Relaxed structures from a DFT study of these cases:
- a Si vacancy with added 3 H near the interface of Si4O5N2 on Si(001)
- a Si vacancy near the interface of Si4O5N2 on Si(001)

They can include metastable forms and reference structures, such as a clean host or a free molecule. Learned potentials proposed many of the starting structures, and made any amorphous part.

A periodic cell (H9N22O54Si153, charge +1), relaxed in r2SCAN:
238
Lattice="11.5491 0 0 0 11.5491 0 -0.5436 -0.5228 28.8671" pbc="T T T"
O 10.911 7.3 0.17
O 3.301 11.333 0.312
O 0.393 11.358 0.291
Si 10.299 11.424 0.489
Si 2.196 3.561 0.648
Si 9.294 3.85 0.567
O 5.141 6.028 0.581
Si 4.566 7.54 0.643
Si 4.943 11.256 0.615
Si 5.2 3.285 0.822
Si 9.463 7.455 1.003
Si 2.266 7.598 0.999
Si 1.844 11.359 1.107
Si 9.555 1.794 1.801
O 5.541 8.074 1.837
Si 9.545 9.59 1.949
Si 5.465 5.243 2.025
Si 1.786 5.535 2.003
Si 5.481 1.458 2.128
Si 1.832 1.832 2.223
Si 9.369 5.523 2.224
Si 5.525 9.668 2.275
Si 1.812 9.43 2.365
Si 7.576 1.727 3.248
Si 11.347 1.867 3.397
Si 7.377 5.618 3.402
Si 11.399 5.569 3.409
Si 7.607 9.663 3.374
Si 3.639 5.569 3.488
Si 11.332 9.466 3.498
Si 3.691 1.73 3.619
Si 3.68 9.576 3.728
Si 7.48 3.66 4.709
Si 7.485 7.622 4.685
Si 7.572 -0.056 4.803
Si 11.371 3.716 4.838
Si 11.347 7.508 4.793
Si 11.354 11.458 4.768
Si 3.687 3.696 4.897
Si 3.687 7.521 4.856
Si 3.63 11.457 5.041
Si 9.399 3.719 6.124
Si 9.395 7.544 6.11
Si 1.655 -0.103 6.241
Si 5.648 -0.112 6.207
Si 9.466 -0.093 6.174
Si 1.736 3.694 6.217
Si 5.631 3.683 6.194
Si 1.725 7.543 6.167
Si 5.629 7.566 6.165
Si 9.44 1.822 7.531
Si 5.634 5.637 7.531
Si 9.398 5.64 7.506
Si 1.695 9.483 7.516
Si 5.606 9.49 7.532
Si 9.43 9.488 7.483
Si 1.71 1.796 7.595
Si 5.613 1.782 7.574
Si 1.731 5.639 7.558
Si 3.637 9.506 8.848
Si 3.667 1.771 8.901
Si 7.533 1.79 8.91
Si 11.338 1.809 8.924
Si 3.686 5.646 8.897
Si 7.52 5.644 8.923
Si 11.328 5.636 8.887
Si 7.528 9.498 8.886
Si 11.339 9.492 8.877
Si 3.671 3.694 10.245
Si 3.644 7.611 10.236
Si 11.338 7.582 10.231
Si 3.647 -0.154 10.254
Si 7.532 -0.132 10.267
Si 11.335 -0.134 10.256
Si 7.51 3.705 10.258
Si 11.352 3.717 10.273
Si 7.513 7.591 10.259
Si 1.718 -0.134 11.612
Si 5.582 -0.117 11.595
Si 1.753 3.694 11.614
Si 5.586 3.727 11.614
Si 9.422 3.655 11.606
Si 1.707 7.55 11.599
Si 9.442 7.598 11.612
Si 5.569 7.678 11.594
Si 9.441 -0.159 11.661
Si 9.465 5.614 12.846
Si 5.53 5.728 12.859
Si 1.625 9.486 12.943
Si 1.686 1.774 13.008
Si 5.595 1.784 12.975
Si 9.427 1.757 13.028
Si 1.736 5.612 12.964
Si 5.724 9.588 13.028
Si 9.42 9.483 13.059
H 2.783 9.505 13.868
H 4.546 9.631 13.928
Si 7.507 5.774 14.059
Si 3.656 1.882 14.313
Si -0.227 5.425 14.255
Si 3.678 5.74 14.315
Si -0.211 1.698 14.426
Si 7.482 1.725 14.378
Si -0.206 9.382 14.381
Si 7.569 9.612 14.519
Si 7.334 3.847 15.295
Si -0.137 7.339 15.543
Si 7.507 7.539 15.614
H 3.666 8.807 15.701
Si -0.219 -0.267 15.768
Si -0.285 3.583 15.832
Si 3.6 3.849 15.767
Si 7.639 -0.024 16.044
Si 3.708 0.357 16.032
Si 3.712 7.364 16.094
Si 9.065 3.847 16.771
Si 5.643 4.408 16.819
Si 9.473 7.071 16.796
H 1.55 1.646 17.017
Si 5.797 6.746 17.012
Si 1.621 6.815 17.01
Si 1.657 0.142 17.078
Si 1.662 4.319 17.094
Si 5.642 -0.033 17.356
N 9.293 5.413 17.431
Si 9.689 -0.056 17.491
O 8.32 2.748 17.812
O 5.334 10.097 18.167
O 1.303 7.814 18.282
O 6.043 3.921 18.37
N 9.773 7.618 18.428
O 10.27 1.1 18.533
N 5.695 1.32 18.487
O 9.475 10.217 18.468
O 1.983 3.639 18.559
O 6.311 6.922 18.554
Si 6.93 2.591 18.657
Si 9.714 5.991 18.97
Si 1.848 -0.074 19.421
Si 9.391 8.919 19.438
O 11.154 5.436 19.472
O 3.402 8.651 19.53
Si 4.423 9.916 19.537
N 3.568 -0.119 19.614
Si 1.797 8.352 19.722
Si 4.555 1.298 19.835
Si 7.159 7.034 19.933
N 1.051 1.458 19.988
N 7.805 8.647 20.027
Si 10.868 1.304 20.054
Si 1.932 3.01 20.06
N 8.505 5.899 20.149
N 1.194 9.973 20.098
O 7.42 2.317 20.16
N 3.495 2.502 20.594
O 1.376 7.079 20.719
O 7.559 -0.316 20.812
Si 0.454 5.682 20.845
O 10.38 9.004 20.775
O 5.416 9.684 20.783
O 10.588 -0.03 20.91
O 10.148 2.488 20.898
O 1.335 4.273 20.983
H 6.159 6.816 20.976
Si 7.017 9.728 21.078
Si -0.11 10.181 21.213
Si 7.062 1.165 21.274
N 5.379 1.137 21.381
Si 9.025 5.627 21.761
N 10.758 5.849 22.048
H 2.917 0.502 22.107
Si 3.889 1.599 22.109
O 8.626 4.136 22.245
Si 9.266 2.658 22.281
O 8.022 1.622 22.488
O 8.106 6.691 22.564
O 7.306 9.261 22.61
O 0.526 10.386 22.695
Si 7.228 7.806 23.331
O 5.642 7.417 23.37
O 10.212 2.441 23.559
O 3.944 2.053 23.669
Si 10.968 6.157 23.738
H 1.223 4.682 23.778
O 10.809 7.744 24.075
Si 1.01 10.896 24.19
H 7.079 4.37 24.347
N 0.869 5.459 24.322
O 3.227 8.092 24.336
O 2.522 -0.069 24.378
O 9.646 5.532 24.464
O 0.071 0.565 24.664
Si 4.705 7.51 24.691
Si 3.581 1.038 24.937
N 7.839 7.747 24.928
Si 10.494 1.677 24.954
N 0.879 9.485 25.137
N 7.108 4.952 25.172
Si 8.385 6.082 25.328
Si 10.905 8.757 25.348
O 4.921 0.276 25.425
O 4.596 6.026 25.376
O 9.791 9.922 25.421
Si 2.201 8.505 25.547
O 9.205 0.93 25.588
N 5.38 8.621 25.819
O 10.986 2.807 25.984
Si 1.354 5.554 25.978
Si 7.061 8.834 26.038
N 7.274 10.555 26.018
O 3.025 1.948 26.151
Si 5.73 5.145 26.169
O 1.813 7.082 26.222
Si 8.901 11.023 26.232
O 2.479 4.472 26.402
Si 5.94 -0.077 26.656
O 10.875 7.92 26.725
O 2.964 9.389 26.652
N 5.097 3.671 26.792
Si 3.404 3.289 27.02
N 0.009 5.265 27.021
N 8.87 6.155 26.952
Si 4.457 9.107 27.169
O 6.5 1.301 27.303
Si -0.394 3.627 27.358
O 6.291 6.038 27.417
Si 10.458 6.517 27.434
O 7.454 8.385 27.555
O 9.227 11.022 27.824
Si 6.084 2.755 27.924
N 5.104 10.543 27.88
Si 7.622 6.798 27.95
O 0.728 2.829 28.192
O 4.377 7.894 28.216
O 9.9 3.611 28.342
O 7.436 3.457 28.466
H 1.2 7.329 28.515
N 3.193 2.99 28.734

A periodic cell (H9N22O54Si153, charge -1), relaxed in r2SCAN:
238
Lattice="11.5491 0 0 0 11.5491 0 -0.5436 -0.5228 28.8671" pbc="T T T"
O 10.908 7.293 0.159
O 0.392 11.35 0.288
O 3.299 11.322 0.311
Si 10.297 11.418 0.492
Si 9.295 3.843 0.561
O 5.141 6.024 0.582
Si 4.566 7.536 0.644
Si 4.942 11.251 0.618
Si 2.193 3.561 0.652
Si 5.194 3.284 0.822
Si 9.463 7.449 1
Si 2.267 7.591 1.005
Si 1.842 11.352 1.11
Si 9.556 1.788 1.801
O 5.549 8.072 1.829
Si 5.466 5.239 2.029
Si 1.788 5.529 2.012
Si 9.547 9.581 1.954
Si 5.479 1.455 2.125
Si 1.834 1.826 2.222
Si 9.373 5.516 2.22
Si 5.528 9.663 2.28
Si 1.813 9.425 2.37
Si 7.576 1.718 3.251
Si 11.35 1.857 3.399
Si 7.383 5.606 3.405
Si 11.399 5.56 3.416
Si 7.61 9.654 3.383
Si 3.643 5.56 3.497
Si 11.334 9.457 3.507
Si 3.691 1.721 3.622
Si 3.682 9.566 3.733
Si 7.483 3.648 4.715
Si 7.49 7.61 4.695
Si 7.575 -0.064 4.811
Si 11.376 3.701 4.841
Si 11.349 7.499 4.803
Si 11.357 11.45 4.777
Si 3.691 3.684 4.904
Si 3.691 7.512 4.867
Si 3.634 11.447 5.047
Si 9.405 3.698 6.128
Si 9.399 7.532 6.124
Si 9.47 -0.1 6.185
Si 1.738 3.681 6.226
Si 5.635 3.67 6.203
Si 1.727 7.532 6.18
Si 5.633 7.554 6.177
Si 5.651 11.428 6.217
Si 1.66 -0.112 6.251
Si 5.639 5.622 7.542
Si 9.409 5.615 7.508
Si 1.699 9.473 7.529
Si 5.61 9.48 7.544
Si 9.435 9.481 7.496
Si 1.715 1.785 7.609
Si 5.617 1.771 7.589
Si 9.444 1.81 7.552
Si 1.737 5.624 7.569
Si 3.671 1.761 8.921
Si 7.534 1.778 8.931
Si 11.347 1.798 8.946
Si 3.69 5.63 8.91
Si 7.536 5.615 8.923
Si 11.333 5.616 8.899
Si 3.641 9.494 8.863
Si 7.533 9.489 8.899
Si 11.344 9.483 8.893
Si 3.655 7.594 10.247
Si 7.541 7.561 10.245
Si 11.343 7.564 10.236
Si 3.65 -0.166 10.273
Si 7.526 -0.144 10.292
Si 11.349 -0.145 10.283
Si -0.178 3.705 10.302
Si 3.678 3.683 10.27
Si 7.509 3.691 10.284
Si 1.73 -0.141 11.647
Si 5.575 -0.129 11.629
Si 9.429 3.646 11.621
Si 1.706 7.524 11.604
Si 5.608 7.631 11.569
Si 9.45 7.591 11.625
Si 9.444 -0.166 11.677
Si 1.77 3.682 11.657
Si 5.585 3.715 11.653
Si 9.466 5.609 12.859
Si 5.496 5.722 12.896
Si 1.629 9.454 12.944
Si 9.438 1.75 13.048
Si 5.56 1.771 13.018
Si 1.774 5.609 13.002
Si 5.737 9.523 12.994
Si 1.74 1.762 13.061
Si 9.42 9.48 13.081
H 4.524 9.373 13.82
H 2.795 9.37 13.851
Si 7.499 5.773 14.062
Si -0.219 5.433 14.258
Si -0.194 1.7 14.439
Si 7.482 1.724 14.379
Si 3.671 1.888 14.439
Si 3.677 5.83 14.418
Si -0.197 9.383 14.397
Si 7.551 9.599 14.528
H 3.858 10.319 15.231
Si 7.322 3.846 15.303
Si -0.097 7.34 15.559
Si 7.485 7.527 15.631
Si 3.598 3.876 15.738
Si -0.181 -0.261 15.795
Si -0.263 3.597 15.844
Si 3.747 0.077 15.913
Si 3.72 7.692 15.939
Si 7.617 -0.014 16.056
Si 9.069 3.85 16.758
Si 5.623 4.441 16.813
Si 9.483 7.079 16.767
Si 1.757 6.863 16.947
Si 1.721 0.198 17.047
Si 5.688 6.786 16.975
H 1.584 1.688 17.083
Si 1.686 4.381 17.089
Si 5.592 0.007 17.352
N 9.291 5.422 17.416
Si 9.688 -0.046 17.47
O 8.317 2.768 17.822
O 5.374 10.143 18.23
O 1.347 7.801 18.263
O 6.044 3.962 18.373
N 9.766 7.63 18.415
O 10.257 1.106 18.535
N 5.683 1.358 18.497
O 6.273 6.956 18.524
O 9.47 10.235 18.467
O 1.986 3.679 18.564
Si 6.915 2.623 18.651
Si 9.701 6.005 18.945
Si 1.844 -0.054 19.376
Si 9.382 8.931 19.418
O 11.128 5.439 19.474
N 3.56 -0.096 19.641
O 3.411 8.674 19.572
Si 4.426 9.944 19.556
Si 1.804 8.364 19.692
Si 4.547 1.323 19.827
Si 7.131 7.056 19.884
Si 10.869 1.315 20.041
N 1.045 1.481 19.988
Si 1.922 3.033 20.047
N 7.795 8.663 20.017
N 8.486 5.922 20.129
N 1.184 9.986 20.067
O 7.411 2.348 20.164
N 3.484 2.526 20.603
O 1.358 7.102 20.714
O 7.553 -0.298 20.82
Si 0.447 5.702 20.823
O 10.364 9.019 20.767
O 5.407 9.703 20.825
O 10.595 -0.011 20.921
O 10.144 2.496 20.897
O 1.325 4.295 20.99
H 6.159 6.835 20.958
Si 7.012 9.743 21.068
Si -0.109 10.187 21.18
Si 7.048 1.188 21.262
N 5.369 1.16 21.388
Si 9.012 5.64 21.728
N 10.745 5.864 22.037
H 2.9 0.523 22.117
Si 3.874 1.617 22.097
O 8.625 4.152 22.237
Si 9.254 2.668 22.263
O 8.008 1.64 22.486
O 8.103 6.68 22.579
O 7.318 9.267 22.606
O 0.529 10.368 22.679
Si 7.229 7.813 23.314
O 5.64 7.425 23.369
O 10.19 2.454 23.559
O 3.931 2.061 23.671
H 1.282 4.762 23.72
Si 10.955 6.16 23.718
O 10.791 7.747 24.07
Si 1.003 10.889 24.162
H 7.07 4.389 24.329
N 0.859 5.465 24.311
O 3.222 8.092 24.336
O 2.511 -0.072 24.384
O 9.653 5.533 24.478
O 0.054 0.555 24.636
Si 4.704 7.515 24.684
Si 3.572 1.041 24.925
Si 10.488 1.674 24.936
N 7.83 7.751 24.922
N 0.873 9.484 25.13
N 7.106 4.953 25.167
Si 8.381 6.089 25.317
Si 10.9 8.756 25.339
O 4.911 0.274 25.422
O 4.595 6.03 25.372
O 9.785 9.92 25.427
Si 2.192 8.503 25.543
O 9.206 0.93 25.594
N 5.373 8.624 25.817
O 11.002 2.788 25.977
Si 1.346 5.552 25.963
Si 7.055 8.835 26.031
N 7.269 10.558 26.018
O 3.023 1.945 26.152
Si 5.729 5.147 26.163
O 1.81 7.079 26.221
Si 8.897 11.024 26.233
O 2.473 4.471 26.392
Si 5.93 -0.077 26.652
O 10.874 7.918 26.718
O 2.955 9.384 26.653
N 5.092 3.674 26.789
N 8.862 6.159 26.945
Si 3.398 3.289 27.015
N 0 5.26 27.006
Si 4.45 9.105 27.168
O 6.489 1.301 27.299
Si -0.397 3.62 27.345
O 6.287 6.037 27.414
Si 10.452 6.513 27.422
O 7.446 8.387 27.551
O 9.222 11.018 27.826
Si 6.075 2.756 27.923
Si 7.618 6.8 27.946
N 5.098 10.541 27.877
O 0.722 2.835 28.196
O 4.372 7.89 28.213
O 9.887 3.598 28.317
O 7.429 3.452 28.467
H 1.203 7.316 28.519
N 3.188 2.993 28.73

A periodic cell (H9N22O54Si153, charge +1), relaxed in HSE06:
238
Lattice="11.5491 0 0 0 11.5491 0 -0.5436 -0.5228 28.8671" pbc="T T T"
O 10.911 7.283 0.167
O 3.291 11.322 0.334
O 0.382 11.353 0.319
Si 10.291 11.419 0.507
Si 9.293 3.834 0.568
O 5.138 6.03 0.606
Si 4.931 11.247 0.62
Si 2.191 3.564 0.66
Si 4.562 7.539 0.67
Si 5.179 3.288 0.827
Si 9.466 7.445 0.995
Si 2.261 7.586 1.028
Si 1.835 11.353 1.125
Si 9.554 1.788 1.816
O 5.53 8.071 1.867
Si 5.455 5.238 2.041
Si 1.785 5.525 2.033
Si 9.544 9.578 1.957
Si 5.468 1.455 2.128
Si 1.831 1.83 2.234
Si 9.368 5.514 2.222
Si 5.517 9.666 2.289
Si 1.804 9.425 2.382
Si 7.568 1.719 3.248
Si 11.343 1.862 3.408
Si 7.378 5.606 3.408
Si 11.388 5.559 3.424
Si 7.605 9.654 3.378
Si 3.636 5.564 3.509
Si 11.323 9.458 3.512
Si 3.688 1.724 3.628
Si 3.673 9.572 3.741
Si 7.474 3.646 4.712
Si 7.482 7.613 4.688
Si 7.566 -0.062 4.804
Si 11.339 7.499 4.803
Si 11.347 11.453 4.776
Si 3.684 3.686 4.908
Si 11.36 3.704 4.854
Si 3.682 7.518 4.868
Si 3.624 11.452 5.051
Si 9.382 3.699 6.136
Si 9.386 7.535 6.117
Si 1.647 -0.107 6.245
Si 9.456 -0.098 6.178
Si 1.73 3.685 6.223
Si 5.631 3.672 6.2
Si 1.717 7.535 6.174
Si 5.628 7.557 6.169
Si 5.646 11.431 6.208
Si 5.63 5.626 7.531
Si 9.393 5.626 7.506
Si 1.682 9.478 7.516
Si 5.6 9.485 7.529
Si 9.425 9.484 7.485
Si 1.7 1.788 7.601
Si 5.607 1.771 7.58
Si 9.43 1.802 7.552
Si 1.725 5.63 7.56
Si 3.63 9.501 8.837
Si 3.661 1.772 8.901
Si 7.513 1.781 8.931
Si 11.333 1.8 8.935
Si 3.683 5.63 8.892
Si 7.515 5.623 8.922
Si 11.319 5.616 8.883
Si 7.517 9.494 8.889
Si 11.329 9.491 8.882
Si 3.617 -0.161 10.238
Si 3.617 7.603 10.21
Si 7.538 7.583 10.246
Si 11.324 7.566 10.209
Si 7.535 -0.158 10.296
Si 11.337 -0.14 10.268
Si -0.188 3.707 10.282
Si 3.67 3.688 10.253
Si 7.514 3.696 10.273
Si 1.716 -0.128 11.631
Si 5.521 -0.062 11.617
Si 9.431 3.649 11.609
Si 1.759 3.676 11.628
Si 5.587 3.718 11.616
Si 1.681 7.524 11.573
Si 5.548 7.628 11.56
Si 9.447 7.591 11.617
Si 9.446 -0.15 11.681
Si 9.479 5.609 12.847
Si 5.969 9.571 12.83
Si 5.533 5.709 12.871
Si 1.672 9.453 12.902
Si 1.737 1.772 13.047
Si 5.568 1.816 13.03
Si 9.447 1.766 13.047
Si 1.742 5.605 12.958
Si 9.447 9.482 13.054
H 2.943 9.39 13.68
Si 7.516 5.773 14.046
Si -0.215 5.43 14.256
Si 3.678 5.737 14.315
Si -0.183 1.705 14.434
Si 7.495 1.732 14.375
Si 3.665 1.911 14.424
Si -0.153 9.4 14.402
Si 7.566 9.628 14.577
H 4.022 10.458 14.996
Si 7.335 3.856 15.295
Si -0.116 7.345 15.544
Si 7.51 7.521 15.607
H 3.691 8.748 15.588
Si 3.597 3.874 15.743
Si -0.16 -0.244 15.794
Si -0.271 3.599 15.838
Si 3.797 0.092 15.867
Si 7.638 0.024 16.074
Si 3.728 7.344 16.055
Si 9.07 3.859 16.766
Si 5.638 4.422 16.81
Si 9.487 7.076 16.786
Si 1.762 0.166 17.026
H 1.694 1.666 17.018
Si 5.801 6.749 17.011
Si 1.643 6.814 17.004
Si 1.674 4.346 17.09
Si 5.602 0.009 17.355
N 9.302 5.426 17.426
Si 9.715 -0.044 17.48
O 8.309 2.757 17.79
O 5.361 10.133 18.19
O 1.346 7.824 18.267
O 6.047 3.939 18.355
N 9.762 7.635 18.412
O 9.476 10.227 18.442
O 10.27 1.109 18.531
N 5.684 1.354 18.485
O 6.324 6.949 18.545
Si 6.923 2.605 18.648
O 1.991 3.668 18.551
Si 9.713 6.014 18.965
Si 1.863 -0.054 19.377
Si 9.396 8.941 19.425
O 11.15 5.468 19.472
O 3.423 8.676 19.535
Si 4.438 9.947 19.542
N 3.578 -0.094 19.615
Si 1.821 8.371 19.707
Si 4.556 1.325 19.83
Si 7.168 7.064 19.925
Si 10.884 1.31 20.045
N 1.06 1.475 19.959
Si 1.933 3.029 20.046
N 7.816 8.674 20.027
O 7.427 2.33 20.146
N 8.509 5.929 20.147
N 1.211 9.991 20.067
N 3.491 2.521 20.595
O 1.385 7.101 20.705
O 10.399 9.022 20.745
O 7.559 -0.298 20.834
Si 0.46 5.709 20.835
O 5.423 9.705 20.794
O 10.616 -0.023 20.901
O 10.162 2.479 20.906
O 1.332 4.294 20.967
H 6.163 6.849 20.967
Si 7.02 9.746 21.083
Si -0.084 10.189 21.188
Si 7.059 1.19 21.266
N 5.379 1.17 21.373
Si 9.033 5.645 21.755
N 10.765 5.878 22.044
H 2.922 0.511 22.101
Si 3.887 1.613 22.101
O 8.655 4.149 22.227
Si 9.272 2.664 22.277
O 8.013 1.653 22.48
O 8.098 6.69 22.566
O 7.304 9.259 22.61
O 0.546 10.372 22.677
Si 7.22 7.807 23.327
O 5.635 7.422 23.375
O 10.193 2.438 23.572
O 3.947 2.051 23.666
Si 10.963 6.166 23.736
H 1.24 4.715 23.753
O 10.801 7.745 24.094
Si 1.01 10.887 24.172
N 0.856 5.456 24.322
O 3.228 8.08 24.348
O 2.511 -0.058 24.373
H 7.08 4.367 24.355
O 9.639 5.54 24.453
O 0.051 0.542 24.638
Si 4.707 7.505 24.698
Si 3.58 1.039 24.929
N 7.824 7.746 24.927
Si 10.489 1.659 24.953
N 0.883 9.48 25.132
N 7.111 4.95 25.177
Si 8.381 6.088 25.32
O 4.908 0.263 25.428
O 4.608 6.023 25.382
Si 10.91 8.755 25.364
O 9.787 9.906 25.462
O 9.209 0.914 25.605
Si 2.197 8.491 25.551
N 5.373 8.614 25.833
O 11.001 2.772 25.993
Si 1.345 5.543 25.974
Si 7.053 8.83 26.043
N 7.267 10.551 26.036
O 3.037 1.95 26.148
Si 5.738 5.143 26.175
O 1.806 7.069 26.223
Si 8.895 11.014 26.255
O 2.472 4.465 26.398
Si 5.922 -0.086 26.66
O 10.894 7.912 26.737
O 2.955 9.364 26.665
N 5.095 3.675 26.804
N 8.873 6.163 26.942
Si 3.401 3.291 27.019
N -0.001 5.249 27.015
Si 4.449 9.095 27.182
O 6.468 1.293 27.312
Si -0.405 3.612 27.356
O 6.299 6.027 27.427
Si 10.46 6.509 27.43
O 7.45 8.379 27.557
O 9.214 11.021 27.849
Si 6.067 2.748 27.933
Si 7.629 6.796 27.942
N 5.089 10.535 27.888
O 0.703 2.837 28.225
O 4.373 7.899 28.249
O 9.873 3.591 28.318
O 7.417 3.426 28.5
H 1.2 7.298 28.539
N 3.179 2.997 28.734

A periodic cell (H9N22O54Si153, net moment 1 μB), relaxed in HSE06:
238
Lattice="11.5491 0 0 0 11.5491 0 -0.5436 -0.5228 28.8671" pbc="T T T"
O 10.912 7.287 0.165
O 3.293 11.322 0.332
O 0.385 11.355 0.318
Si 10.294 11.421 0.514
Si 9.296 3.836 0.573
O 5.139 6.033 0.606
Si 4.933 11.25 0.626
Si 2.194 3.568 0.663
Si 4.564 7.542 0.671
Si 5.181 3.293 0.832
Si 9.47 7.449 1
Si 2.265 7.59 1.033
Si 1.838 11.355 1.127
Si 9.558 1.79 1.822
O 5.541 8.077 1.858
Si 5.459 5.243 2.045
Si 1.79 5.529 2.035
Si 9.547 9.58 1.965
Si 5.471 1.459 2.131
Si 1.835 1.831 2.234
Si 9.372 5.517 2.225
Si 5.521 9.668 2.294
Si 1.808 9.429 2.387
Si 7.571 1.721 3.255
Si 11.35 1.863 3.412
Si 7.381 5.609 3.412
Si 11.395 5.563 3.426
Si 7.608 9.657 3.387
Si 3.64 5.566 3.514
Si 11.329 9.46 3.519
Si 3.69 1.726 3.633
Si 3.678 9.573 3.746
Si 7.479 3.649 4.717
Si 7.486 7.615 4.697
Si 7.57 -0.06 4.812
Si 11.343 7.502 4.81
Si 11.352 11.454 4.782
Si 3.689 3.688 4.914
Si 11.37 3.708 4.852
Si 3.686 7.519 4.876
Si 3.629 11.454 5.057
Si 9.396 3.703 6.133
Si 9.391 7.539 6.126
Si 9.462 -0.096 6.185
Si 1.734 3.687 6.23
Si 5.635 3.675 6.207
Si 1.722 7.538 6.183
Si 5.631 7.56 6.18
Si 5.649 11.432 6.218
Si 1.653 -0.107 6.254
Si 9.437 1.812 7.548
Si 5.638 5.628 7.54
Si 9.397 5.624 7.508
Si 1.691 9.479 7.529
Si 5.606 9.487 7.545
Si 9.423 9.487 7.496
Si 1.708 1.79 7.609
Si 5.617 1.775 7.587
Si 1.731 5.631 7.569
Si 3.669 1.766 8.91
Si 7.531 1.779 8.929
Si 11.338 1.8 8.939
Si 3.688 5.636 8.901
Si 7.527 5.632 8.929
Si 11.322 5.621 8.89
Si 3.635 9.503 8.857
Si 7.523 9.499 8.905
Si 11.333 9.493 8.887
Si 3.64 7.599 10.232
Si 11.32 7.571 10.221
Si 3.643 -0.157 10.263
Si 7.516 -0.139 10.301
Si 11.335 -0.14 10.278
Si -0.189 3.709 10.287
Si 3.676 3.688 10.255
Si 7.514 3.697 10.268
Si 7.518 7.581 10.259
Si 1.723 -0.133 11.63
Si 5.554 -0.12 11.636
Si 1.761 3.676 11.629
Si 5.591 3.711 11.622
Si 9.427 3.651 11.614
Si 1.687 7.531 11.573
Si 9.437 7.604 11.622
Si 5.568 7.665 11.583
Si 9.436 -0.157 11.679
Si 9.47 5.617 12.846
Si 5.528 5.719 12.849
Si 1.675 9.455 12.914
Si 1.736 1.769 13.045
Si 5.561 1.788 13.009
Si 9.438 1.761 13.044
Si 1.739 5.609 12.956
Si 5.713 9.55 13.006
Si 9.431 9.488 13.078
H 2.947 9.392 13.687
Si 7.504 5.777 14.047
Si -0.221 5.435 14.252
Si 3.682 5.741 14.306
Si -0.19 1.705 14.429
Si 7.481 1.726 14.372
Si 3.668 1.91 14.417
Si -0.158 9.402 14.388
Si 7.541 9.625 14.527
H 3.988 10.455 15.015
Si 7.333 3.852 15.287
Si -0.118 7.351 15.539
Si 7.51 7.54 15.6
H 3.675 8.755 15.601
Si 3.595 3.876 15.733
Si -0.169 -0.246 15.79
Si -0.274 3.6 15.83
Si 3.778 0.099 15.874
Si 3.726 7.346 16.049
Si 7.627 -0.002 16.057
Si 9.066 3.86 16.759
Si 5.636 4.424 16.801
Si 9.48 7.077 16.775
Si 1.747 0.185 17.025
H 1.661 1.683 17.036
Si 1.643 6.813 16.995
Si 5.805 6.752 16.997
Si 1.671 4.347 17.079
Si 5.599 0.01 17.343
N 9.3 5.425 17.425
Si 9.7 -0.043 17.468
O 8.309 2.764 17.797
O 5.355 10.138 18.193
O 1.344 7.818 18.268
O 6.039 3.94 18.352
N 9.758 7.636 18.409
O 9.477 10.232 18.447
O 10.262 1.107 18.53
N 5.681 1.353 18.485
O 6.316 6.948 18.542
Si 6.918 2.608 18.641
O 1.984 3.675 18.551
Si 9.71 6.016 18.957
Si 1.856 -0.05 19.368
Si 9.394 8.942 19.418
O 11.144 5.469 19.475
O 3.419 8.679 19.541
Si 4.432 9.951 19.539
N 3.57 -0.091 19.621
Si 1.816 8.373 19.703
Si 4.552 1.327 19.823
Si 7.164 7.067 19.915
Si 10.877 1.311 20.038
N 1.053 1.48 19.963
Si 1.927 3.032 20.041
N 7.813 8.676 20.024
O 7.419 2.337 20.145
N 8.507 5.933 20.145
N 1.205 9.993 20.064
N 3.486 2.524 20.593
O 1.381 7.105 20.709
O 10.393 9.024 20.746
O 7.554 -0.295 20.837
Si 0.458 5.712 20.832
O 5.418 9.708 20.795
O 10.613 -0.018 20.906
O 10.155 2.48 20.905
O 1.331 4.298 20.97
H 6.168 6.852 20.966
Si 7.016 9.747 21.077
Si -0.088 10.191 21.182
Si 7.052 1.194 21.26
N 5.373 1.171 21.372
Si 9.031 5.648 21.749
N 10.763 5.88 22.044
H 2.912 0.517 22.103
Si 3.88 1.616 22.094
O 8.654 4.153 22.23
Si 9.266 2.665 22.273
O 8.004 1.657 22.479
O 8.1 6.688 22.573
O 7.3 9.259 22.607
O 0.543 10.372 22.675
Si 7.22 7.809 23.323
O 5.635 7.421 23.376
O 10.184 2.436 23.572
O 3.944 2.053 23.663
H 1.262 4.743 23.74
Si 10.961 6.168 23.734
O 10.797 7.749 24.092
Si 1.009 10.889 24.167
N 0.855 5.461 24.322
O 3.228 8.08 24.348
O 2.51 -0.056 24.375
H 7.081 4.373 24.354
O 9.642 5.543 24.461
O 0.05 0.544 24.637
Si 4.708 7.507 24.7
Si 3.58 1.043 24.926
N 7.823 7.751 24.926
Si 10.488 1.661 24.952
N 0.883 9.482 25.129
N 7.113 4.954 25.178
Si 8.382 6.094 25.32
O 4.907 0.266 25.428
O 4.61 6.026 25.385
Si 10.91 8.757 25.362
O 9.787 9.908 25.465
O 9.21 0.914 25.609
Si 2.197 8.494 25.55
N 5.372 8.618 25.833
O 11.001 2.773 25.992
Si 1.345 5.545 25.974
Si 7.052 8.833 26.043
N 7.266 10.555 26.037
O 3.039 1.955 26.146
Si 5.74 5.145 26.178
O 1.808 7.071 26.224
Si 8.896 11.016 26.26
O 2.474 4.469 26.397
Si 5.92 -0.083 26.662
O 10.897 7.913 26.734
O 2.956 9.369 26.662
N 5.098 3.678 26.805
N 8.874 6.169 26.942
Si 3.403 3.294 27.021
N -0.001 5.251 27.012
Si 4.448 9.098 27.184
O 6.466 1.296 27.312
Si -0.404 3.613 27.356
O 6.303 6.03 27.428
Si 10.461 6.512 27.43
O 7.449 8.382 27.556
Si 6.067 2.751 27.939
Si 7.631 6.801 27.947
N 5.089 10.537 27.889
O 9.215 11.02 27.852
O 0.709 2.842 28.222
O 4.369 7.898 28.243
O 9.874 3.593 28.318
O 7.421 3.426 28.498
H 1.207 7.299 28.542
N 3.182 3 28.734
